{"compound": "amorphous indium-zinc oxide (1:1 In:Zn)", "system": "O atom (bonded to 3 In and 1 Zn; 3.63 Å from the defect) at interstitial H (charge +1; as a hydroxyl; nearest metals Zn at 2.3 Å, Zn at 2.5 Å, In at 2.7 Å, Zn at 2.7 Å and In at 2.9 Å)", "method": "HSE06 on r²SCAN geometries", "remark": "such values missed their lab check; a learned potential made the glass; includes a lasting rearrangement of the glass", "oxygen-17 quadrupolar coupling C_Q [MHz]": 2.67}
{"compound": "H⁻ formation from gaseous HN3 by electron-induced ion-pair dissociation, leaving NNN⁺", "system": "parent molecule: hydrazoic acid", "method": "PBE0-D3(BJ)//ωB97X-D3(BJ)", "remark": "not checked against measurements", "thermochemical reaction threshold ΔE(0 K) [eV]": 14.09}
{"compound": "Σ87 (11 -7 2)[11-2] symmetric tilt grain boundary in bcc Ta", "method": "r²SCAN", "remark": "may depend on the cell's size", "minimum Ta-Ta distance [Å]": 2.53}
{"compound": "Al at the coincidence interface of Rh(111) with Al-terminated α-Al2O3(0001)", "system": "substituting on the most compressed Rh site, one solute atom per 0.75 nm², matched at 3:1 surface cells, rotated by 30°, Al2O3 strained by -2.2% and -2.2%", "method": "r²SCAN", "remark": "not checked against measurements; an idealized interface, with no sites tried inside the Al2O3; the cell's two interfaces act on each other across the thin layer; the host has moments that may be an artifact", "solute segregation energy, referenced to a substitutional site in bulk Rh (negative values favour segregation) [eV]": -0.05}
{"compound": "GaAs", "space_group": "No. 216", "system": "ordered alloy with Zn substituting for 1 of 8 Ga atoms, cell formula Ga7ZnAs8, SG F-43m, charge 0, shear plane (111), shear direction [11-2], other σij = 0", "method": "RPBE", "remark": "not checked against measurements; earlier instabilities weren't tested", "ideal shear strength (ISS) taken as the first peak in true stress [GPa]": 5.05, "engineering shear strain at peak shear stress [%]": 35, "ideal shear strength change (τ_alloy − τ_host)/τ_host [%]": -4.7}
{"compound": "the gas-phase ion-pair formation e⁻ + TaHCl2 → TaHCl⁺ + Cl⁻ + e⁻", "method": "r²SCAN-D4//ωB97X-D3(BJ)", "remark": "not checked against measurements", "thermochemical reaction threshold ΔE(0 K) [eV]": 9.22}
{"compound": "single Rh-for-Co substitution 0.7 Å under the terminating Si plane of CoSi2(111)", "method": "rev-vdW-DF2", "Rh height above the topmost atoms of the clean surface [Å]": -0.51, "Rh displacement from the ideal lattice site [Å]": 0.18, "Rh–Si nearest-neighbour distance [Å]": 2.41, "Bader charge on Rh [e]": -1.34, "largest shift in a host atom's position [Å]": 0.19}
{"compound": "bare amorphous InGaZnO4", "system": "surface O atom (bonded to Ga, Zn and In, and to Zr of the adsorbate; 1.7 Å below the adsorbate-free surface's top heavy atom) beside intact adsorbed Zr(NMe2)4, coverage 0.86 per nm²", "method": "PBEsol ΔSCF on r²SCAN+rVV10 geometries", "remark": "its lab check passed, but had no case like this; one small patch, and a learned potential made the glass; partly dissociated, with a bond stretched by over 18%", "O 1s BE (vs. E_vac of the adsorbate-free surface, one-point calibration to experiment) [eV]": 535.99, "O 1s BE shift from the substrate signal [eV]": -0.10}
{"compound": "Ge-centred dangling bond with Si₂Ge back-bonds near the SiO2/Si0.25Ge0.75(001) interface with Si0.25Ge0.75 at its own relaxed lattice constant", "system": "1.4 Å into the Si0.25Ge0.75 from interface 1, total charge +1, reaction: Ge-H + H in a bond of the channel → bare Ge + H2", "method": "HISS", "remark": "one path at one site in one model; the reactants have a lower arrangement; the same calculation in HSE06 missed its lab check", "initial state (IS) energy with the zero set at the noninteracting neutral dangling bond, gas-phase H2 and Si0.25Ge0.75 valence-band-edge hole [eV]": 0.06}
{"compound": "CCHCHCHCHCH ring adsorbed on Rh(211)", "method": "RPBE//rev-vdW-DF2", "remark": "the same calculation in rev-vdW-DF2 missed its lab check", "energy of formation from CH4(g) and H2(g) [eV]": 7.08}
{"compound": "bare Cu(111) substrate", "system": "ordered monolayer of the phosphonic acid C8H19O3P (R-PO(OH)2 → RPO3* + H2, R = octyl), 1-molecule cell, 4.55 molecules/nm²", "method": "optB88-vdW on rev-vdW-DF2 geometries", "remark": "not checked against measurements", "grafting energy per molecule from the vapour onto the ungrafted surface (favourable when negative) [eV]": -1.67}
{"compound": "amorphous indium-zinc oxide (1:5 In:Zn)", "system": "O atom (bonded to 4 Zn; 2.65 Å from the defect) at interstitial H (charge +1; as a hydroxyl; nearest metals Zn at 2.5 Å, Zn at 2.5 Å, Zn at 2.6 Å, Zn at 2.7 Å and Zn at 2.8 Å)", "method": "r²SCAN", "remark": "such values missed their lab check; a learned potential made the glass; includes a lasting rearrangement of the glass", "oxygen-17 quadrupolar coupling C_Q [MHz]": -1.79, "asymmetry ηQ of the quadrupole coupling tensor": 0.89}
{"compound": "gas-phase reaction Mo(acac)3 + H2 → MoH(acac)2 + Hacac", "system": "acac: acetylacetonato", "method": "ωB97M(2)//PBE0-D3(BJ)", "remark": "not checked against measurements; the saddle lies below the separated products; oxidative addition wasn't searched", "enthalpy of activation at 298 K (one step, relative to separated reactants) [kJ mol⁻¹]": 143.5}
{"compound": "substitutional NH on the S site in a freestanding 2H-WS2 monolayer", "method": "r²SCAN+rVV10", "remark": "not checked against measurements", "formation energy when neutral (from N2 gas, H2 gas and α-S) [eV]": -0.08}
{"compound": "gas-phase dissociative electron attachment e⁻ + SiMe3(iBu) → SiMe2(iBu)⁻ + CH3", "method": "B2GP-PLYP-D3(BJ)//ωB97X-D3(BJ)", "remark": "not checked against measurements", "thermochemical reaction threshold ΔE(0 K) [eV]": 2.95}
{"compound": "H-covered Ni(100) at a coverage of 1.0 H atoms/nm², starting from the clean surface", "system": "reaction 1/2 H2(g) → H(surface), in-plane supercell area: 0.96 nm2", "method": "RPBE//r²SCAN+rVV10", "remark": "r2SCAN+rVV10 missed its lab check", "coverage-averaged reaction energy, 0 → this coverage [eV]": -0.35}